1. monoclinic Pd7Cu2 (C2/m): r2SCAN+SOC near-Fermi-level density of states (DOS, window half-width ≈ 0.4 eV) 1.210 states/eV per atom